DFT results

compound  space group  method  remark  ΔEf [eV per atom]
Hf2TaS3Te3  Cm  HSE06+D3(BJ)  doubtful: it includes the strain energy of another functional's geometry  -1.2